Simulation summary

amorphous 5:1:6 indium-gallium-zinc oxide, O atom (bonded to 1 In and 3 Zn; 3.12 Å from the defect) at interstitial H (charge -1; as a hydroxyl; nearest metals Zn at 2.2 Å, Zn at 2.4 Å, In at 2.5 Å, Zn at 2.7 Å and In at 2.7 Å) / r2SCAN (remark: such values missed their lab check; a learned potential made the glass; it may ionize in a larger cell; metals trap two of the electrons, and in HSE06 such forms are almost never as stable as charge +1) / quadrupole coupling C_Q of ¹⁷O 1.04 MHz / field-gradient asymmetry η 0.26
shorted thin-film capacitor of wurtzite-structured Ga0.67Sc0.33N(0001) with Ru-terminated RuAl(001) as top and bottom electrodes, 8 cation planes thick, ordered alloy with zigzag chains of the rarer cation, CsCl-type RuAl strained to fit the film, single domain, planes counted from the interface that the polarization points away from / r²SCAN+rVV10 (remark: not checked against measurements; an interface reacted) / out-of-plane polar cation-anion offset in cation plane 7 0.56 Å / out-of-plane polar cation-anion offset in cation plane 8 0.33 Å
CoCl2(10-14) with one added CoCl2 unit, reaction Co* + 2 Cl* + 2 CH3OH(g) → Co(OCH3)2(g) + 2 HCl(g) at the added Co atom (originally bonded to 4 Cl), 1.49 nm² surface cell / rev-vdW-DF2//r²SCAN+rVV10 (remark: r2SCAN+rVV10 missed its lab check on which materials etch; its electronic state is in doubt) / overall reaction energy per atom removed 2.48 eV
SiH2Cl2 adsorption complex on clean Au(111), coverage 0.86 × 10¹⁴ cm⁻², molecular state / rev-vdW-DF2 (remark: the same calculation in r2SCAN+rVV10 missed its lab check; the real surface's reconstruction is left out) / adsorption energy (negative if bound) -0.39 eV
α-Al2O3 (space group R-3c), As on O's site, net spin 1 μB at charge +4 and 0 μB at charge +3 / r2SCAN (remark: it has rearranged away from the named sites; an unsure charge correction) / mass-weighted displacement ΔQ between the charge states (+4/+3) 2.29 amu^½ Å / largest displacement of an atom between the charge states (+4/+3) 0.30 Å
interstitial H in amorphous In-Mg oxide (In:Mg = 5:1) / HSE06 (remark: a learned potential made the glass; not checked against measurements; the RPA puts such levels lower in energy; some of its traps are shallow in r2SCAN, and may ionise in a larger cell) / standard deviation over sites of the transition level (+1/-1) 0.21 eV / standard deviation over sites of the transition level (+1/-1, after any downhill hop at each charge) 0.22 eV
β-Ga2O3(010), hydroxylated, terminal OH 5.8 nm⁻², bridging OH 5.8 nm⁻², reaction O-H* + O-Ga(OH)2* → (O)2Ga(OH)* + H2O (condensation; following O-H* + GaMe3 → O-GaMe2* + CH4 and then O-GaMe2* + H2O → O-GaMe(OH)* + CH4 and then O-GaMe(OH)* + H2O → O-Ga(OH)2* + CH4; the grafted Ga is bonded to one O and one OH of the surface), 1.37 nm² surface cell / ωB97M-V//r²SCAN+rVV10 (remark: not checked against measurements; a higher saddle may lie on the way; may be largely strain; the path ends above the lowest product, and the step's own rise may be far lower) / overall barrier (largest rise from any state to a later one, desorption included) 1.75 eV
monoclinic zirconia (space group P21/c), Os substitutional on Zr (OsZr), charge +1, spin 3/2, about C1 symmetry, nucleus: O with 1 Os at 1.94 Å and 2 Zr at 2.12 to 2.13 Å, 1.94 Å from the atom with the most spin / DD-PBE0 on HSE06 geometries / isotropic ¹⁷O hyperfine coupling a -3.22 MHz / axial ¹⁷O hyperfine coupling b (A∥ = a + 2b) -3.80 MHz / quadrupole coupling eQVzz/h of ¹⁷O -4.02 MHz / net spin on the atom (in its Voronoi cell) 0.110 electrons
antiferrodistortive strontium titanate, Ru substitutional on Ti (RuTi), spin-1 center in the 0 charge state, symmetry close to C1 / PBEsol on HSE06 geometries (remark: some of the distortion may be the host's own) / net spin on all the O atoms 0.69 electrons / net spin on all the Ru atoms 1.24 electrons / net spin on all the Sr atoms 0.02 electrons / net spin on all the Ti atoms 0.04 electrons
normal-density SiO2 continuous random network generated by bond switching, one HF molecule, most favorable site in one cell, center to nearest glass atom 2.49 Å before insertion, shortest contact after insertion 1.62 Å for H–O / r²SCAN+rVV10 (remark: not checked against measurements; the glass is a bond-switching model) / solution energy (from the free gas, negative if bound) -0.59 eV / zero-point correction to the solution energy 0.07 eV
Zn on one Ti site 0.2 Å below the TiN(100) surface / BEEF-vdW on rescaled rev-vdW-DF2 geometries (remark: the same calculation in rev-vdW-DF2 missed its lab check on pure metals; run without spin, though it may be magnetic) / substitution energy (Zn taken from solid Zn, Ti returned to solid Ti) 3.45 eV / segregation energy (from the like site 4.2 Å deep, negative if this site is favored) -0.55 eV
reaction Co(iPr-amd)2* → Co(CH3CH(CH3)NC(CH2)NCH(CH3)CH3)(iPr-amd)* + H* on Si-terminated CoSi2(111) precovered with 16.1 Si per nm², 1.49 nm² cell, iPr-amd: N,N'-diisopropylacetamidinate / optB88-vdW//rev-vdW-DF2 (remark: the same calculation in rev-vdW-DF2 missed its lab check on clean surfaces' barriers; the clean surface was searched harder than the layer; it binds differently on the clean surface) / energy of the transition state less that on the clean surface, both relative to the gas 1.22 eV
Re_5 on clean rutile TiO2(110), prior to any reaction with the substrate / r²SCAN+rVV10 (remark: this method missed its lab check; depends on the slab's thickness) / energy of the heaped or upright form less the flat-lying form -1.88 eV
bare (10-10) surface of GaN, ordered monolayer of the carboxylic acid C12H22O2 (R-COOH → RCOO* + H*, R = undec-10-enyl, H* on a surface anion) / optB88-vdW on rev-vdW-DF2 geometries (remark: not checked against measurements; a small difference, which magnifies errors) / reaction energy per added molecule (on going from 2.43 to 3.04 per nm², negative if favourable) -5.0 eV / reaction energy per added molecule (on going from 3.04 to 4.06 per nm², negative if favourable) -3.4 eV
vapor-phase ligand metathesis of Si(OCH3)4 with GeH4 giving SiH(OCH3)3 and GeH3OCH3 / ωB97X-D3(BJ) / reaction entropy at 298 K and 1 bar 44.4 J/(mol K) / zero-point contribution to the reaction enthalpy 2.2 kJ/mol
aluminum antimonide, Ta substitutional on Al (TaAl), defect conc. 1E20/cm³, zero charge, 2 unpaired e⁻ / r²SCAN + T-matrix and Boltzmann transport (remark: this method missed its lab check; leaves out scattering by the defect's spin or reorientation) / lattice thermal conductivity at 300 K (free paths limited by boundaries to 20 nm) 4.56 W/(m K) / lattice thermal conductivity at 300 K (free paths limited by boundaries to 100 nm) 9.31 W/(m K) / lattice thermal conductivity at 300 K (free paths limited by boundaries to 1000 nm) 15.9 W/(m K)
β-Si3N4 (0001) surface with NH2 and NH densities of 6.0 and 6.0 nm⁻², respectively, reaction N-SiH2(NHtBu)* + NH2 → N-SiH2(NH2)* + NHtBu (ligand's substitution by a radical; following N-H* + SiH2(NHtBu)2 → N-SiH2(NHtBu)* + tBuNH2; the grafted Si is bonded to one NH of the surface), 1.50 nm² surface cell / RPBE//r²SCAN+rVV10 (remark: not checked against measurements; the surface has already gained unpaired spins) / adsorption energy before reaction (negative if bound) 0.01 eV
heavily tellurium-doped AlP (F-43m, 1.5×10²¹ dopant atoms/cm³ on 6.25% of the phosphorus sites), periodically repeated neutral dopants, lattice constants fixed at the undoped r2SCAN values, no SOC / HSE06 on r²SCAN geometries (remark: not checked against measurements) / number of free electrons per dopant 1 / theoretical band gap of the undoped host 2.284 eV
amorphous In-Zn oxide (In:Zn = 5:1), O atom (of a hydroxyl; neighbours Zn at 2.06 Å (which has 4 O), In at 2.21 Å (5 O), In at 2.46 Å (6 O); H at 0.972 Å; 0.97 Å from the defect) at an O vacancy holding two H (charge +2; as one H on metal and a hydroxyl; the missing O was bonded to 3 In; nearest metals In at 2.0 Å, In at 2.1 Å, In at 2.3 Å, Zn at 3.4 Å and In at 3.6 Å) / HSE06 on r²SCAN geometries (remark: such values missed their lab check; a learned potential made the glass) / quadrupole coupling C_Q of ¹⁷O -5.73 MHz / field-gradient asymmetry η 0.56
monoclinic (P21/c) ZrO2 with Sc on 6.25% of the cation sites and H on 3.12% of the anion sites, stress-free, one quasi-random Zr30Sc2O62H2 cell / HSE06 on r²SCAN+rVV10 geometries (remark: not checked against measurements) / theoretical band gap (counting any defect levels) 5.3 eV
amorphous indium gallium oxide with an atomic In:Ga ratio of 2:1, O atom (bonded to 1 In and 2 Ga; 3.82 Å from the defect) at an O vacancy (charge 0; the missing O was bonded to 1 In and 2 Ga; nearest metals Ga at 1.5 Å, In at 2.1 Å, Ga at 2.1 Å, In at 3.0 Å and In at 3.5 Å) / LAK on r²SCAN geometries (remark: such values missed their lab check; a learned potential made the glass) / quadrupole coupling C_Q of ¹⁷O 5.57 MHz
AuAl2 (space group Fm-3m), Cr on Al's site / RPBE on r²SCAN geometries (remark: not checked against measurements) / solution energy (against bulk Cr and bulk Al) 1.38 eV
Be at an Zr site in a-ZrB2, unweighted average over sites / RPBE on r²SCAN geometries (remark: not checked against measurements; a learned potential made the glass) / substitution energy (against bulk Be and bulk Zr) 2.53 eV
bare Re(0001), ordered monolayer of the amine C12H27N (R-NH2 → RNH2*, R = dodecyl) / rev-vdW-DF2 (remark: this kind of calculation missed its lab check) / packing density with the lowest energy per molecule (out of 3.81, 4.36 and 5.08) 3.81 molecules/nm²